compound & space group & case & method & result & measured \\
\hline
CsK2TlCl4 & P2/m & +2.4% equibiaxial strain in (001) & HISS & calculated smallest direct gap 5.583 eV; energy relative to the unstrained cell 2.646 meV/atom; mean in-plane stress, positive in tension 0.501 GPa & - \\
Li3Lu2ScSe6 & P-31m & - & mBJ & calculated smallest direct gap 2.704 eV & - \\
Sc3InN4 & Pm-3m & under 2.5 GPa & DFT (PBEsol) & calculated smallest direct gap 0.641 eV & - \\
K2Tl3InBr6 & C2 & +0.5% equibiaxial strain in (001) & HSE06 hybrid DFT & calculated smallest direct gap 3.300 eV & - \\
CuInSiS4 & I-4 & - & HSE06 hybrid DFT & calculated smallest direct gap 2.832 eV & - \\
BaSnS2 & Pm & - & HSEsol & calculated smallest direct gap 1.245 eV & BaSnS2 (monoclinic, P21/c): band gap 2.4 eV \\
BeAg2TiS4 & I-42m & -2% axial strain in the [100] direction & TPSSh & calculated smallest direct gap 1.935 eV; energy relative to the unstrained cell 0.915 meV/atom; uniaxial stress, positive in tension -0.665 GPa & - \\
SnPbSi2O8 & Cmm2 & - & DFT-LDA & calculated smallest direct gap 0.483 eV & - \\
AsSBr & P-1 & at 2 GPa & DD-r2SCANH & calculated smallest direct gap 2.084 eV & - \\
double perovskite Ca3WO6 & - & +1.2% equibiaxial strain in (100) & HSE06 hybrid DFT & calculated smallest direct gap 4.968 eV; energy relative to the unstrained cell 2.814 meV/atom; mean in-plane stress, positive in tension 2.885 GPa & - \\
Sr2AuBiO6 & C2/m & ε_biax = +1.6% in the (010) plane, all other strains zero & optB86b-vdW & calculated smallest direct gap 1.501 eV & - \\
CsKLi2ZrSe4 & P2 & - & HSE06 hybrid DFT & calculated smallest direct gap 3.408 eV & - \\